DFT results

## diamond cubic Si (Fd-3m), interstitial Os, charge +1, spin 1/2, about D2d symmetry, nucleus: Si with 4 Si at 2.35 to 2.36 Å, 4.5 Å from the atom with the most spin, mean of 8 alike
r²SCAN on HSE06 geometries results
remark: sensitive to the k-mesh; the isotropic part lacks core polarization
Fermi-contact hyperfine coupling a for silicon-29: -5.19 MHz
²⁹Si dipolar hyperfine coupling T (A∥ = a_iso + 2T): -0.42 MHz